First-principles data

Task: estimate the DFT-PBEsol result for IrPd2Al4 (Cmmm).
Answer: mean atomic volume 15.1 Å³ per atom

Task: estimate the DFT-r2SCAN result for Ta2PtAg3 (R-3m, #166).
Answer: mean atomic volume 17.1 Å³ per atom